First-principles data

According to r2SCAN, Sc3Ni2Pd in P4/mmm, no. 123 (remark: metallic, and in good metals electrons carry most of the heat) has an electron thermal conductivity ke at 300 K (WF law) of 69 W/mK, a K/μ of 2.51, a longitudinal wave speed cL of 5.46 km/s, a speed of sound (transverse waves) of 2.79 km/s, a Debye velocity of 3.12 km/s, a Debye temp. of 366 K and a minimum lattice thermal conductivity of 0.95 W/mK.
According to r2SCAN, HfZrGe2As2 in P4mm, no. 99 (remark: metallic, and in good metals electrons carry most of the heat) has an electron thermal conductivity ke at 300 K (WF law) of 35 W/mK, a K/μ of 1.71, a longitudinal wave speed cL of 5.05 km/s, a speed of sound (transverse waves) of 2.90 km/s, a Debye velocity of 3.22 km/s, a Debye temp. of 361 K and a minimum lattice thermal conductivity of 0.86 W/mK.
At the r2SCAN level, NbVInC in P-3m1, no. 164 (remark: metallic, and in good metals electrons carry most of the heat) shows an electron thermal conductivity ke at 300 K (WF law) of 13 W/mK, a K/μ of 1.56, a longitudinal wave speed cL of 6.16 km/s, a speed of sound (transverse waves) of 3.62 km/s, a Debye velocity of 4.01 km/s, a Debye temp. of 488 K and a minimum lattice thermal conductivity of 1.2 W/mK.
At the r2SCAN level, ScFe6Sn6 in P6/mmm, no. 191 (remark: metallic, and in good metals electrons carry most of the heat) shows a Wiedemann–Franz estimate of the electron thermal conductivity in PBEsol at 300 K of 5.2 W/mK, a K/μ of 1.64, a longitudinal wave speed cL of 4.87 km/s, a speed of sound (transverse waves) of 2.83 km/s, a Debye velocity of 3.14 km/s, a Debye temp. of 363 K and a minimum lattice thermal conductivity of 0.88 W/mK.
At the r2SCAN level, PtAlSn in F-43m, no. 216 (remark: metallic, and in good metals electrons carry most of the heat) shows an electron thermal conductivity ke at 300 K (WF law) of 84 W/mK, a K/μ of 3.50, a longitudinal wave speed cL of 4.36 km/s, a speed of sound (transverse waves) of 1.98 km/s, a Debye velocity of 2.24 km/s, a Debye temp. of 247 K and a minimum lattice thermal conductivity of 0.64 W/mK.
According to r2SCAN, BaCuAl3 in I4mm, no. 107 (remark: metallic, and in good metals electrons carry most of the heat) has an electron thermal conductivity ke at 300 K (WF law) of 32 W/mK, a K/μ of 1.50, a longitudinal wave speed cL of 5.08 km/s, a speed of sound (transverse waves) of 3.02 km/s, a Debye velocity of 3.34 km/s, a Debye temp. of 355 K and a minimum lattice thermal conductivity of 0.79 W/mK.
According to r2SCAN, Ho3Rh9Sn3Si2 in P-62m, no. 189 (remark: metallic, and in good metals electrons carry most of the heat) has an electron thermal conductivity ke at 300 K (WF law) of 20 W/mK, a K/μ of 2.15, a longitudinal wave speed cL of 5.08 km/s, a speed of sound (transverse waves) of 2.72 km/s, a Debye velocity of 3.04 km/s, a Debye temp. of 354 K and a minimum lattice thermal conductivity of 0.90 W/mK.
According to r2SCAN, LaNi2Ga in R-3m, no. 166 (remark: metallic, and in good metals electrons carry most of the heat) has an electron thermal conductivity ke at 300 K (WF law) of 30 W/mK, a K/μ of 2.94, a longitudinal wave speed cL of 4.25 km/s, a speed of sound (transverse waves) of 2.06 km/s, a Debye velocity of 2.31 km/s, a Debye temp. of 262 K and a minimum lattice thermal conductivity of 0.67 W/mK.
According to r2SCAN, L12 LaTl3 in Pm-3m (remark: metallic, and in good metals electrons carry most of the heat) has an electron thermal conductivity ke at 300 K (WF law) of 33 W/mK, a K/μ of 2.34, a longitudinal wave speed cL of 2.70 km/s, a speed of sound (transverse waves) of 1.41 km/s, a Debye velocity of 1.58 km/s, a Debye temp. of 153 K and a minimum lattice thermal conductivity of 0.33 W/mK.
According to r2SCAN, VMo6 in R-3m, no. 166 (remark: metallic, and in good metals electrons carry most of the heat) has an electron thermal conductivity ke at 300 K (WF law) of 120 W/mK, a K/μ of 2.23, a longitudinal wave speed cL of 6.57 km/s, a speed of sound (transverse waves) of 3.48 km/s, a Debye velocity of 3.89 km/s, a Debye temp. of 467 K and a minimum lattice thermal conductivity of 1.2 W/mK.
At the r2SCAN level, BaSrZn in P4/mmm, no. 123 (remark: metallic, and in good metals electrons carry most of the heat) shows an electron thermal conductivity ke at 300 K (WF law) of 18 W/mK, a K/μ of 1.49, a longitudinal wave speed cL of 2.85 km/s, a speed of sound (transverse waves) of 1.70 km/s, a Debye velocity of 1.88 km/s, a Debye temp. of 162 K and a minimum lattice thermal conductivity of 0.29 W/mK.
According to r2SCAN, AlB2-type MnB2 (remark: metallic, and in good metals electrons carry most of the heat) has a Wiedemann–Franz estimate of the electron thermal conductivity in PBEsol at 300 K of 27 W/mK, a K/μ of 1.18, a longitudinal wave speed cL of 8.81 km/s, a speed of sound (transverse waves) of 5.55 km/s, a Debye velocity of 6.11 km/s, a Debye temp. of 914 K and a minimum lattice thermal conductivity of 2.8 W/mK. As measured, it has a Debye temperature of 630 K (calorimetric, low-temperature heat capacity).